Within DFT-PBEsol, intermetallic Pt3In2 [P63/mmc] (ε_[1-100] = -2%, uniaxial) (remark: doubtful) is found to have a density of states within about 0.4 eV of the Fermi energy of 0.215 states/eV per atom.

intermetallic ZrSn2 [P6422] was studied in MACE-MPA-0 (machine-learned potential), where its heat of formation equals -0.4 eV atom⁻¹.